Computed values

With r²SCAN+D3(BJ), we obtain for monoclinic In$_2$Al$_2$Te$_5$S (Cm) an incompressibility of 26 GPa.